HSE06 at r2SCAN's lattice gives a nitrogen–hydrogen defect pair (N_O–H_i) in alpha-Al2O3 (R-3c, #167) (charge state +1, C1 symmetry) a distance H···O (to the nearest acceptor that the defect's H faces) of 1.841 Å and a bond length N-H (at the defect) of 1.028 Å.

r2SCAN gives a fluorine–hydrogen defect pair (F_i–H_i) in α-quartz SiO2 (charge 0, C1 symmetry, atom: the defect's H, with 1 O as neighbours) a distance H···O (to the nearest acceptor that the O-H faces) of 2.07 Å, a distance O···O (to the nearest acceptor that the O-H faces) of 3.02 Å and an angle O-H···O (to the nearest acceptor that the O-H faces) of 166 degrees.